Computed values

## delta′-LiAl3 in Pm-3m
SCAN results
a: 3.992 angstrom
expt.: a = 4.01 Å (δ' (L12))